Computed values

NaTl3Np2Te6 (C2/m) | r2SCAN+rVV10 | average Bader volume per Na atom 10.2 Å³ | average Bader volume per Tl atom 32.1 Å³ | average Bader volume per Np atom 22.6 Å³ | average Bader volume per Te atom 44.0 Å³